Simulation summary

CuMnAs [P4/nmm], (100) slab, 8.9 Å film
functional: GGA-PBE
remark: not the ground state
DOS near E_F (about ±0.2 eV): 0.622 states/eV per atom
spin polarisation near the Fermi level: -10.26 %
max. atomic spin moment m_s: 3.232 μB

CdNiTiTe4 [R3m], freestanding sheet, 1 layer
functional: DFT-LDA
DOS near E_F (about ±0.2 eV): 0.760 states/eV per atom

ZrWGe2Si2 [Amm2], (010) surface, 9.5 Å film
functional: PW91
remark: doubtful
DOS near E_F (about ±0.2 eV): 0.586 states/eV per atom

LiPt2Sn [P63/mmc], (10-10) slab, 7.8 Å film
functional: r²SCAN+SOC
remark: doubtful
DOS near E_F (about ±0.2 eV): 0.418 states/eV per atom

TaGeC2 [P63mc], (10-10) surface, 11.3 Å film
functional: GGA-PBE
DOS near E_F (about ±0.2 eV): 0.298 states/eV per atom

Ag2Cu2Al [I4mm], (110) slab, 4.2 Å film
functional: r2SCAN meta-GGA
DOS near E_F (about ±0.2 eV): 0.456 states/eV per atom

rocksalt titanium(IV) carbide
functional: GGA-PBEsol
DOS near E_F (about ±0.2 eV): 0.149 states/eV per atom
mean carrier speed at the Fermi energy: 5.596 10⁵ m/s

CoPtGeSi [Pmn21], (100) slab, 8.7 Å film
functional: GGA-PBEsol
DOS near E_F (about ±0.2 eV): 0.600 states/eV per atom

B1 zirconium(III) nitride, (001) slab, 6.8 Å film
functional: BLYP
DOS near E_F (about ±0.2 eV): 0.380 states/eV per atom

Ti4CN3 [R-3m], (11-20) slab, 7.5 Å film
functional: r2SCAN meta-GGA
DOS near E_F (about ±0.2 eV): 0.394 states/eV per atom

HfZrSe2Te2 [P2/m], freestanding sheet, 2 layers
functional: revPBE
DOS near E_F (about ±0.2 eV): 0.188 states/eV per atom

TaW [Pm-3m]
functional: r2SCAN meta-GGA
DOS near E_F (about ±0.2 eV): 0.725 states/eV per atom
mean carrier speed at the Fermi energy: 6.794 10⁵ m/s

Pt2SSeTe2 [P3m1]
functional: GGA-PBEsol
DOS near E_F (about ±0.2 eV): 0.296 states/eV per atom
arithmetic mean of the Voigt and Reuss shear moduli: 42.04 GPa
VRH Young's modulus: 105.7 GPa
second-order elastic constant C11: 181.8 GPa
second-order elastic constant C12: 63.46 GPa
second-order elastic constant C13: 44.56 GPa

HgZnBiBr [P3m1]
functional: GGA-PBE
DOS near E_F (about ±0.2 eV): 0.195 states/eV per atom

TiSnS4 [C2/m]
functional: PBE+rVV10L
DOS near E_F (about ±0.2 eV): 0.171 states/eV per atom

HfTiN [Cmmm], (100) slab, 3.5 Å film
functional: GGA-PBEsol
DOS near E_F (about ±0.2 eV): 0.772 states/eV per atom